TiSi(010)/Si(110) interface with N substituted for Si, impurity sheet density 0.8×10¹⁴ cm⁻² by DFT-r2SCAN (remark: another sort of site lies lower; a nearly equal site gives another shift; an idealized interface; this method failed its lab check) -> electron Schottky barrier height shift, doped minus undoped 0.21 eV
WSi2(110)/Si(111) interface with Ga substituted for Si, impurity sheet density 0.49×10¹⁴ cm⁻² by DFT-r2SCAN (remark: a nearly equal site gives another shift; an idealized interface; this method failed its lab check) -> electron Schottky barrier height shift, doped minus undoped 0.10 eV
B substituting for Si at the type-B NiSi2(111)/Si(111) interface, impurity sheet density 1.95×10¹⁴ cm⁻² by DFT-r2SCAN (remark: the Fermi level reaches a band edge; a lone dopant may differ; an idealized interface; this method failed its lab check) -> electron Schottky barrier height shift, doped minus undoped 0.09 eV
P-for-Si substitution at the C49-TiSi2(021)//Si(110) interface, impurity sheet density 1.19×10¹⁴ cm⁻² by DFT-HSE06 (remark: an idealized interface; the same calculation in r2SCAN failed its lab check) -> electron Schottky barrier height shift, doped minus undoped 0.02 eV
Sb in place of Ge at the interface of Al(001) on Ge(001), 1.55×10¹⁴ per cm² by DFT-r2SCAN (remark: an idealized interface; this method failed its lab check) -> electron Schottky barrier height shift, doped minus undoped -0.02 eV
TiN(001)/Si(001) interface with P substituted for Si, impurity sheet density 1.35×10¹⁴ cm⁻² by DFT-HSE06 (remark: a coarse k-mesh; an idealized interface; the same calculation in r2SCAN failed its lab check) -> electron Schottky barrier height shift, doped minus undoped -0.33 eV
Al_Si at the TiN(111)/4H-SiC(0001) interface, impurity sheet density 0.76×10¹⁴ cm⁻² by DFT-r2SCAN (remark: the Fermi level reaches a band edge; an idealized interface; this method failed its lab check on Si and Ge) -> electron Schottky barrier height shift, doped minus undoped 0.30 eV
Mg in place of Ga at the interface of Pt(001) on GaN(0001), 0.71×10¹⁴ per cm² by DFT-r2SCAN (remark: an idealized interface; this method failed its lab check on Si and Ge) -> electron Schottky barrier height shift, doped minus undoped 0.11 eV
substitutional Sb on the Si site at the type-B NiSi2/Si(111) interface, impurity sheet density 1.95×10¹⁴ cm⁻² by DFT-r2SCAN (remark: a nearly equal site gives another shift; a lone dopant may differ; an idealized interface; this method failed its lab check) -> electron Schottky barrier height shift, doped minus undoped -0.30 eV
MoSi2(001)/Si(110) interface with Se substituted for Si, impurity sheet density 1.59×10¹⁴ cm⁻² by DFT-HSE06 (remark: an idealized interface; the same calculation in r2SCAN failed its lab check) -> electron Schottky barrier height shift, doped minus undoped -0.12 eV
C-for-Si substitution at the C49-TiSi2(010)//Si(001) interface, impurity sheet density 1.69×10¹⁴ cm⁻² by DFT-HSE06 (remark: another sort of site lies lower; a lone dopant may differ; an idealized interface; the same calculation in r2SCAN failed its lab check) -> electron Schottky barrier height shift, doped minus undoped 0.05 eV
Sb in place of Si at the interface of IrSi(001) on Si(111), 1.3×10¹⁴ per cm² by DFT-r2SCAN (remark: an idealized interface; this method failed its lab check) -> electron Schottky barrier height shift, doped minus undoped -0.47 eV
Ge substituting for Ga at the Pt(001)/GaN(0001) interface, impurity sheet density 1.42×10¹⁴ cm⁻² by DFT-HSE06 (remark: a coarse k-mesh; a lone dopant may differ; an idealized interface; the same calculation in r2SCAN failed its lab check on Si and Ge) -> electron Schottky barrier height shift, doped minus undoped -0.19 eV
Te-for-Si substitution at the C49-TiSi2(131)//Si(111) interface, impurity sheet density 0.65×10¹⁴ cm⁻² by DFT-r2SCAN (remark: an idealized interface; this method failed its lab check) -> electron Schottky barrier height shift, doped minus undoped -0.17 eV
Al in place of Si at the interface of MoSi2(001) on Si(110), 1.59×10¹⁴ per cm² by DFT-HSE06 (remark: an idealized interface; the same calculation in r2SCAN failed its lab check) -> electron Schottky barrier height shift, doped minus undoped -0.02 eV
substitutional Ge on the Si site at the CoSi2(001)/Si(001) interface, sevenfold structure, impurity sheet density 0.84×10¹⁴ cm⁻² by DFT-r2SCAN (remark: an idealized interface; this method failed its lab check) -> electron Schottky barrier height shift, doped minus undoped 0.00 eV
TiSi(001)/Si(111) interface with interstitial Cl, impurity sheet density 1.95×10¹⁴ cm⁻² by DFT-r2SCAN (remark: another sort of site lies lower; a lone dopant may differ; an idealized interface; this method failed its lab check) -> electron Schottky barrier height shift, doped minus undoped -0.16 eV
Ti-site Pt at the interface of TiSi2(311) (C54 structure) with silicon (111), impurity sheet density 0.43×10¹⁴ cm⁻² by DFT-r2SCAN (remark: another sort of site lies lower; an idealized interface; this method failed its lab check) -> electron Schottky barrier height shift, doped minus undoped 0.01 eV
O as an interstitial at the interface of CoSi2(001) on Si(001), sevenfold, 1.69×10¹⁴ per cm² by DFT-r2SCAN (remark: another sort of site lies lower; a lone dopant may differ; an idealized interface; this method failed its lab check) -> electron Schottky barrier height shift, doped minus undoped 0.03 eV
TiSi(010)/Si(110) interface with P substituted for Si, impurity sheet density 0.8×10¹⁴ cm⁻² by DFT-r2SCAN (remark: an idealized interface; this method failed its lab check) -> electron Schottky barrier height shift, doped minus undoped -0.01 eV
Ga in place of Si at the interface of CoSi2(110) on Si(110), 1.59×10¹⁴ per cm² by DFT-HSE06 (remark: an idealized interface; the same calculation in r2SCAN failed its lab check) -> electron Schottky barrier height shift, doped minus undoped 0.17 eV
NiSi(100)/Si(111) interface with interstitial Cl, impurity sheet density 0.65×10¹⁴ cm⁻² by DFT-r2SCAN (remark: another sort of site lies lower; an idealized interface; this method failed its lab check) -> electron Schottky barrier height shift, doped minus undoped 0.08 eV
TiN(001)/In0.5Ga0.5As(001) heterojunction with Sb replacing As at the interface, impurity sheet density 0.72×10¹⁴ cm⁻² by DFT-r2SCAN (remark: the Fermi level reaches a band edge; an idealized interface; this method failed its lab check on Si and Ge) -> electron Schottky barrier height shift, doped minus undoped 0.02 eV
Sb substituting for Ge or Si at the CoSi2(001)/Si0.5Ge0.5(001) interface, impurity sheet density 0.81×10¹⁴ cm⁻² by DFT-r2SCAN (remark: a nearly equal site gives another shift; an idealized interface; this method failed its lab check) -> electron Schottky barrier height shift, doped minus undoped -0.20 eV
Zn substituting for Ga or In at the TiN(001)/In0.5Ga0.5As(001) interface, impurity sheet density 0.72×10¹⁴ cm⁻² by DFT-r2SCAN (remark: the Fermi level reaches a band edge; includes band bending; an idealized interface; this method failed its lab check on Si and Ge) -> electron Schottky barrier height shift, doped minus undoped 0.56 eV
interstitial fluorine segregated at the TiN(001)/Si(001) interface, impurity sheet density 1.35×10¹⁴ cm⁻² by DFT-r2SCAN (remark: an idealized interface; this method failed its lab check) -> electron Schottky barrier height shift, doped minus undoped 0.03 eV
fluorine interstitial at the interface between CoSi2(001) and Si0.5Ge0.5(001), impurity sheet density 1.62×10¹⁴ cm⁻² by DFT-r2SCAN (remark: another sort of site lies lower; a lone dopant may differ; an idealized interface; this method failed its lab check) -> electron Schottky barrier height shift, doped minus undoped -0.06 eV
Te in place of Si at the interface of TiN(001) on Si(001), 0.67×10¹⁴ per cm² by DFT-r2SCAN (remark: an idealized interface; this method failed its lab check) -> electron Schottky barrier height shift, doped minus undoped 0.02 eV
S impurity on the Si site at the interface between C54-phase TiSi2(010) and Si(001), impurity sheet density 1.35×10¹⁴ cm⁻² by DFT-HSE06 (remark: an idealized interface; the same calculation in r2SCAN failed its lab check) -> electron Schottky barrier height shift, doped minus undoped -0.08 eV
Er3Si5(0001)/Si(111) interface with interstitial Cl, impurity sheet density 1.3×10¹⁴ cm⁻² by DFT-HSE06 (remark: another sort of site lies lower; a coarse k-mesh; a lone dopant may differ; an idealized interface; the same calculation in r2SCAN failed its lab check) -> electron Schottky barrier height shift, doped minus undoped 0.04 eV
MoSi2(001)/Si(110) interface with In substituted for Si, impurity sheet density 1.59×10¹⁴ cm⁻² by DFT-r2SCAN (remark: an idealized interface; this method failed its lab check) -> electron Schottky barrier height shift, doped minus undoped 0.02 eV
Ga impurity on the Si site at the interface between C54-phase TiSi2(311) and Si(111), impurity sheet density 1.3×10¹⁴ cm⁻² by DFT-HSE06 (remark: an idealized interface; the same calculation in r2SCAN failed its lab check) -> electron Schottky barrier height shift, doped minus undoped 0.19 eV